{"compound": "SiGe (F-43m) with V on 3.12% of the Ge sites (7.3×10²⁰ cm⁻³)", "system": "ordered alloy, periodic array of neutral dopants, at the undoped r2SCAN lattice, no spin-orbit coupling", "method": "LAK on r²SCAN geometries", "remark": "not checked against measurements", "mean energy of the second-lowest minority-spin V d level in the conduction band (above the valence band edge) [eV]": 3.35, "bottom of the second-lowest minority-spin V d level in the conduction band (above the valence band edge) [eV]": 3.23, "top of the second-lowest minority-spin V d level in the conduction band (above the valence band edge) [eV]": 3.46, "filling of the second-lowest minority-spin V d level in the conduction band [%]": 0.0, "share on V of the second-lowest minority-spin V d level in the conduction band [%]": 33}